(01-12)-oriented B₆CP₆Si surface [R3m] by r2SCAN+rVV10 (remark: may be polar) -> surface energy 2.47 J/m2
(010)-oriented Cu₄GeS₄ surface [P2₁/c] by r2SCAN -> surface energy 0.31 J/m2
(015)-oriented Ge₉Pt₁₇ surface [Amm2] by r2SCAN -> surface energy 1.37 J/m2
(110)-oriented PbTe₃₂Zn₃₁ surface [P-43m] by r2SCAN+rVV10 -> surface energy 0.39 J/m2
(301)-oriented BiPd₂Pt₅ surface [I4/mmm] by r2SCAN+rVV10 -> surface energy 1.71 J/m2
(C₁₆H₁₇ONTe)(C₁₆H₁₇O₂N) [P1], (110) surface by r2SCAN+D4 -> surface energy 0.09 J/m2
(10-17)-oriented GaPd₂Sn₃ surface [R-3m] by r2SCAN -> surface energy 0.64 J/m2
(103)-oriented Ag₂SbY₄ surface [I-42d] by r2SCAN+rVV10 -> surface energy 1.14 J/m2